formula, space group, system, method, density of electronic states g(E) within roughly 0.4 eV on either side of the Fermi level [states/eV per atom]
RhPtGe, No. 216, "rhodium-site nickel, site fraction 1/8", r2SCAN, 0.317
Ta₄AlC₃, No. 194, "tantalum-site ruthenium (6-fold site), doped with 12.5% ruthenium", PBEsol, 0.361